| Crystal | Symmetry | Case | Method | Remark | Result |
|---|---|---|---|---|---|
| zinc-blende CdTe | F-43m | Ru on Cd's site, net spin 3 μB at charge +1 and 4 μB at charge 0, in a metastable form at charge +1 | HISS | a lower electronic state was found; one charge would lose its carrier to a band; from an extrapolated curve; such values missed their lab check | ΔE$_{rel}$ at q = +1, initial geometry q = 0 0.15 eV; electron–phonon coupling strength (Huang–Rhys factor) in charge state +1, from the geometry of charge state 0 18 |
| rutile TiO$_2$ | #136 | ruthenium-for-titanium substitution, N↑ − N↓ equivalent to 1 μB at q = +3 and 2 μB at q = +2 | DD-r2SCAN | depends on the cell's size; the host itself traps this carrier about as well | ε(3+/2+) − E$_v$ 0.42 eV; E$_c$ − ε(3+/2+) 3.05 eV |
| amorphous oxide with a metal composition of In:Ga:Zn = 3:2:1 | - | O atom (bonded to 2 In and 2 Ga; 3.23 Å from the defect) at an O vacancy with one H 2.9 Å away (charge -1; as H on metal; the missing O was bonded to 1 In, 1 Ga and 2 Zn; the metals nearest to the vacant site are Ga at 1.7 Å, In at 1.9 Å, Zn at 2.2 Å, Zn at 2.3 Å and In at 3.6 Å) | r2SCAN | not checked against measurements; a learned potential made the glass; it may ionize in a larger cell; metals trap two of the electrons, and in HSE06 such forms are almost never as stable as charge +1; without the cell's charged background, about 0.2 eV higher per unit of positive charge; with the core hole its sign may differ | initial-state O 1s core-level shift (CLS) from the mean O binding energy in the defect-free film 1.12 eV; O 1s BE shift (initial state only, same atom, defective minus pristine) -0.23 eV |
| a Si dangling bond (backed by three C) near the interface of SiO2 on the polar faces of 4H-SiC | - | 0.8 Å into the 4H-SiC from interface 1, the Si face, (0001), of 4H-SiC against SiO2, total charge 0, reaction: Si-F → bare Si + F in a nearby bond | HSE06 + transition-state theory with a kT/h prefactor | one path at one site in one model; the bonds that change differ from those named; not checked against measurements | log10 k$_{forward}$ (s⁻¹) at 125 °C -11.5; log10 k$_{forward}$ (s⁻¹) at 400 °C -1.3; reverse rate per second, log10, at T = 125 °C 8.9; reverse rate per second, log10, at T = 400 °C 10.8 |
| COOH adsorbed on Mo(110) precovered with 2.3 acac per nm² | - | 1.75 nm² cell, acac: acetylacetonate | rev-vdW-DF2 | the layer has a lower arrangement that the search missed | shortest O-Mo distance (adsorbate O, surface Mo) 2.19 angstrom; shortest C-Mo distance (adsorbate C, surface Mo) 2.10 angstrom; longest intra-adsorbate O-C bond length 1.35 angstrom; O-H bond length of the adsorbed species 0.98 angstrom |
| bromine-passivated Si(100)-2×1 surface with one bromine atom on each dimer atom | - | etch step (*Si)2(*SiBr)SiBr + HF(g) → (*Si)2SiBrF + *SiHBr (HF breaking the Si-Si dimer bond), 1.18 nm² supercell | r2SCAN+rVV10 | - | out-of-plane dipole change per cell at the transition state (relative to the surface before reaction, positive outwards) 0.02 e Å; partial atomic charge (Hirshfeld) of the reacting F in the transition structure -0.08 e; partial atomic charge (Hirshfeld) of the reacting H in the transition structure 0.06 e; shift in the cell's outward dipole moment in the adsorbed-product state, referenced to the surface before the step -0.03 e Å |
| bare wurtzite ZnO(10$\bar{1}$0) | - | ordered monolayer of the sulfonic acid C4H10O3S (R-SO3H → RSO3* + H*, R = butyl, H* on a surface anion) | rev-vdW-DF2 | this kind of calculation missed its lab check | packing density with the lowest energy per molecule among 2.39, 2.98 and 3.98 2.98 molecules/nm² |
| gas-phase dissociative electron attachment e⁻ + LaCp2(SH) → LaCp2 + SH⁻ | - | - | B2GP-PLYP-D3(BJ)//ωB97X-D3(BJ) | not checked against measurements | reaction threshold energy from thermochemistry at 0 K 1.93 eV |
| amorphous InGaZnO$_4$ surface model (OH coverage = 6.9 nm⁻²) | - | band of the Ga-O stretch of OH bonded to Ga (the lower in wavenumber of 2 such; one mode per cell) at the reacting site after the step O-H* + O-AlMe2* → (O)2AlMe* + CH4 (earlier: AlMe3 monomer binds at O-H and loses Me as CH4), 1.2 nm² supercell | rev-vdW-DF2 | one small patch, and a learned potential made the glass; the product may have lower forms | bond length averaged over the stretching bonds 1.838 angstrom |
| O at the transition state for diffusion into the stepped Rh(211) surface | - | O areal density 1.4 nm⁻², path endpoints: lowest-energy subsurface sites ≤ 2.15 Å and 2.15–4.3 Å deep | rev-vdW-DF2 | - | maximal displacement magnitude among host atoms 0.37 angstrom; strain energy in the host matrix 1.88 eV |
| Ge(110) with a full H monolayer, one per outermost Ge, plus 26.5 adsorbed O per nm² | - | removal of one surface atom as GeO(g), surface unit cell of 1.36 nm² | rev-vdW-DF2//r2SCAN+rVV10 | not checked against measurements; a rebuilt layer, which a real surface needn't reach; an upper bound | E$_{removal}$ (easiest site found, any ligands from the surface) 2.29 eV |
| RuAl | #221 | randomly located aluminum vacancy defects (V_Al), defect concentration 12% on the Al sublattice, 6.1 per 100 sites overall, FM starting configuration | PBEsol | relaxed without spin | atomic RMSD from ideal lattice sites 0.14 angstrom; largest principal lattice strain in any cell vs. the perfect crystal at the same volume (±2 points) 0.5 % |
| electron-impact cracking of AuCl(PF$_3$) gas to Au(PF$_3$)⁺ + Cl + 2e⁻ | - | - | CCSD(T)//ωB97X-D3(BJ) | not checked against measurements | reaction threshold energy from thermochemistry at 0 K 11.71 eV |
| yttrium aluminum garnet (Y$_3$Al$_5$O$_{12}$) | - | copper-for-yttrium substitution | G0W0@r2SCAN + r2SCAN relaxation energies | less sure for a partly filled d or f shell; the host's gap may be too narrow; not converged with the cell's size; not checked against measurements | ε(-/2-) − E$_v$ 5.13 eV |
| lone Ti adatom on 3% biaxially compressed Ag(111) | - | - | r2SCAN+rVV10 | - | shortest interatomic distance to Ag at the equilibrium adsorption site (lowest in energy) 2.73 angstrom; height h at the preferred adsorption site, above the top atom of the clean surface 2.12 angstrom; atoms-in-molecules (AIM) charge at the lowest-energy site 0.83 e; unsigned Hirshfeld spin moment of the adatom in its ground-state adsorption site 2.46 μ_B; hcp−fcc hollow-site energy difference -0.002 eV |
| conversion of Ru(acac)2(CO)$_2$* to co-adsorbed Ru(CH$_3$C(O)CHC(CH$_2$)O)(acac)(CO)$_2$* and H* on Ru(0001) covered beforehand with 5.0 CH$_3$ per nm² | - | 1.59 nm² cell, acac: acetylacetonate | RPBE//rev-vdW-DF2 | the reactant is unbound in this method, so this means little | E$_a$ from the adsorbed reactant 0.30 eV |